Calculated properties

Crystal  Space group  System  Method  Remark  Result
w-ZnO:Cd with Cd at 25% of cation sites  -  (0001) film, -2% biaxial strain, one Zn36Cd12O48 SQS  HSE06 on r2SCAN+rVV10 geometries  this method missed its lab check  calculated energy gap (counting any defect levels) 2.0 eV
zinc blende AlN with Gd on 16.7% of the cation sites  -  stress-free, one quasi-random Al40Gd8N48 cell  r2SCAN+rVV10  the same calculation in HSE06 missed its lab check; 4f levels left out  calculated energy gap (counting any defect levels) 3.3 eV
w-Al0.75Sc0.25N:La with La at 16.7% of cation sites  -  (0001)-oriented film at +3% epitaxial strain, biaxial, one Al28Sc12La8N48 special quasirandom structure, uniform switching through the hexagonal layered (h-BN-type) phase  HSE06 on r2SCAN+rVV10 geometries  -  calculated energy gap (at the transition state) 2.2 eV
rock-salt GaN co-doped with 4.17 at.% Li and 8.33 at.% Zr (cation basis)  -  fully relaxed, single Ga42Zr4Li2N48 SQS  r²SCAN  the same calculation in HSE06 missed its lab check  calculated energy gap (counting any defect levels) 1.6 eV
Al–Ge co-doped polar o-phase HfO2 (Pca2_1) with Al on 12.5% and Ge on 6.25% of cation sites, compensated by vacancies on 3.12% of O sites  -  fully relaxed, single Hf26Al4Ge2O62 SQS  HSE06 on r2SCAN+rVV10 geometries  not checked against measurements; the polar phase is strongly distorted  calculated energy gap (counting any defect levels) 5.4 eV
wurtzite GaN with Mg on 8.33% of the cation sites and Hf on 8.33% of the cation sites  -  (0001) film at 0% biaxial strain, one quasi-random Ga40Mg4Hf4N48 cell  r²SCAN  the same calculation in HSE06 missed its lab check  calculated energy gap (counting any defect levels) 2.3 eV
polar orthorhombic Hf0.5Zr0.5O2 (space group 29) with cation-site Lu at 6.25% and compensating O vacancies on 1.56% of the O sublattice  -  (001) film, +2% biaxial strain, one Hf15Zr15Lu2O63 SQS  r²SCAN  not checked against measurements  calculated energy gap (counting any defect levels) 3.9 eV
superlattice built from repeated rutile TiO2/ZrO2 (001) bilayers  -  (m, n) = (2, 1) cation layers, stress σ = 0, space group C2/c  DD-PBE0 on r2SCAN+rVV10 geometries  not checked against measurements; the rutile cell can't hold a distortion that may lower it; its symmetry isn't settled  calculated energy gap 3.5 eV
wurtzite GaN with B on 4.17% of the cation sites  -  (0001) film at +1% biaxial strain, one quasi-random Ga46B2N48 cell  HSE06 on r2SCAN+rVV10 geometries  this method missed its lab check  calculated energy gap (counting any defect levels) 3.3 eV
superlattice built from repeated rutile TiO2/ZrO2 (110) bilayers  -  space group Pm, 1 then 3 cation planes repeated, no applied stress  GGA-PBEsol  not checked against measurements  calculated energy gap 2.6 eV
Janus H-MoSTe monolayer (Te-Mo-S, S facing up) on a single WSe2 layer in AbA BaB registry  -  bottom-up stacking notation, uppercase anions, strained into a commensurate 1×1 cell  LDA  not checked against measurements  calculated energy gap 0.9 eV
wurtzite AlN with Mg on 8.33% of the cation sites and Hf on 8.33% of the cation sites  -  (0001) film at 0% biaxial strain, one quasi-random Al40Mg4Hf4N48 cell  r2SCAN+rVV10  the same calculation in HSE06 missed its lab check  calculated energy gap (counting any defect levels) 3.2 eV
tetragonal (P42/nmc) HfO2 with Mg on 3.12% of the cation sites and compensating vacancies on 1.56% of the O sites  -  clamped to the polar phase's (001) plane at 0% biaxial strain, in its own lowest orientation, one quasi-random Hf31MgO63 cell  r²SCAN  not checked against measurements; the tetragonal cell is distorted, and is tetragonal only on average  calculated energy gap (counting any defect levels) 4.7 eV
perovskite phase of LaScO3  -  P21/m film in (001) orientation, strained -3% along both in-plane directions  HSE06 on r2SCAN+rVV10 geometries  not checked against measurements  calculated energy gap 5.8 eV
polar orthorhombic ZrO2 with Ge substituting for 6.25% of the cations  -  (001) epitaxial film, biaxial strain of +2%, alloy modelled by one Zr30Ge2O64 SQS, spatially uniform switching via a tetragonal structure  HSE06 on r2SCAN+rVV10 geometries  -  calculated energy gap (at the transition state) 5.5 eV
orthorhombic Ba3O7Ti2  Fmm2, no. 42  -  GGA-PBEsol  this method missed its lab check  calculated energy gap 2.2 eV
polar orthorhombic Hf0.5Zr0.5O2 with Ti substituting for 6.25% of the cations  -  zero stress, one Hf15Zr15Ti2O64 SQS supercell, coherent switching, oxygen moving across the cation planes, Pbcm pathway  HSE06 on r2SCAN+rVV10 geometries  -  calculated energy gap (at the transition state) 4.7 eV
antipolar orthorhombic (Pbca) ZrO2 with Lu on 6.25% of the cation sites and compensating vacancies on 1.56% of the O sites  -  stress-free, one quasi-random Zr30Lu2O63 cell  r2SCAN+rVV10  not checked against measurements  calculated energy gap (counting any defect levels) 3.8 eV
TiO2 (rutile)  -  (100) film clamped to the lattice of SnO2, space group Pnn2  HSE06 on r2SCAN+rVV10 geometries  not checked against measurements  calculated energy gap 3.7 eV
zincblende Al0.83Sc0.17N with 16.7% Lu cation substitution  -  fully relaxed, single Al32Sc8Lu8N48 SQS  r²SCAN  the same calculation in HSE06 missed its lab check  calculated energy gap (counting any defect levels) 3.2 eV
rutile TiO2 with 5 Hf for Ti in 8 formula units  -  one quasi-random cell, stress-free, space group Imm2  DD-PBE0 on r2SCAN+rVV10 geometries  not checked against measurements  calculated energy gap 4.3 eV
SrTiO3 (perovskite, 4 f.u. cell, 3 Ba in place of Sr)  -  lowest arrangement found, (001) film at 0% biaxial strain, space group Pm  HSE06 on r2SCAN+rVV10 geometries  not checked against measurements; for one orientation of the dopants  calculated energy gap 3.7 eV
w-Ga0.75Sc0.25N:La with La at 12.5% of cation sites  -  fully relaxed, single Ga30Sc12La6N48 SQS  LDA  the same calculation in HSE06 missed its lab check  calculated energy gap (counting any defect levels) 1.8 eV
h-BN-like AlN with 16.7% Er substitution on the cation sublattice, layers constrained to be planar  -  fully relaxed, single Al40Er8N48 SQS  r²SCAN  the same calculation in HSE06 missed its lab check; 4f levels left out  calculated energy gap (counting any defect levels) 2.6 eV